Simulation summary

According to HISS, orthorhombic ZnSiN2 has a band gap calculated with HISS of 5.79 eV and a calculated HISS minimum direct gap minus fundamental gap of 0.30 eV.
According to DFT-PBEsol, BiAsSe2 in R-3m, #166 has a formation enthalpy of -0.05 eV atom⁻¹.
According to optB86b-vdW, TiSiTe in I4/mmm, #139 has a calculated band gap Eg of 0.00 eV.
At the DFT (r2SCAN) level, LiBe2AlS4 in I-4, #82 shows a r2SCAN-calculated ε_inf of 4.54.
According to PBEsol, with the gap widened to HSE06's, CdBeS2 in I-42d (carriers: holes) has a high-frequency dielectric constant with the band gap corrected to the HSE06 value of 5.2 and a static dielectric constant ε0 with a scissor correction to the HSE06 gap of 8.7.
At the Boltzmann equation in r2SCAN+U level, CuBeO2 in P4_2/mmc, #131 (temperature: 300) shows a mean fractional linewidth ⟨Γ/ω⟩ at room temperature from the r2SCAN+U phonon Boltzmann equation of 0.45 % and a wave-like tunneling fraction of the lattice thermal conductivity at room temperature from the Boltzmann transport equation with r2SCAN+U of 0.44 %.
At the DFT (r2SCAN) level, HfSnO3 in R-3 shows a magnetic moment per atom of 0.00 Bohr magnetons per atom.
According to AMSET without the carriers' screening of phonons (r2SCAN's bands fitted to HSE06's, with spin-orbit coupling), half-Heusler ScPdBi (temperature: 300, bands: hse06, carriers: holes, doping: 19) has a p-type carrier mobility at room temperature computed with AMSET of 635 cm² V⁻¹ s⁻¹, an AMSET-calculated p-type mobility at room temperature along the axis with the second-highest mobility of 635 cm² V⁻¹ s⁻¹, a relative contribution of polar optical phonons to hole scattering in the pure crystal at room temperature of 87 %, a hole POP scattering rate at room temperature (undoped crystal) of 6.8 per ps, a μp from AMSET at room temperature and 10¹⁹ holes/cm³ of 338 cm² V⁻¹ s⁻¹ and a p-type conductivity at p = 10¹⁹ cm⁻³ and 300 K (AMSET) of 542 S/cm.
At the r2SCAN+D4 level, AsTe2 in P-3m1, #164 shows an average volume per atom of 27.6 Å^3/atom.
At the DFT (r2SCAN) level, OsGa2 in I4/mmm, #139 shows a K0 of 205 GPa.
At the DFT (r2SCAN) level, HfGeO4 in Cmmm, #65 shows a K0 of 238 GPa. Measurements on HfGeO4 (I41/a) find a bulk modulus of 242 GPa.
According to r2SCAN+rVV10, from the optical spectrum, Sr2LaO3 in I4/mmm, #139 has a free-carrier plasma frequency ωp of 4.07 eV.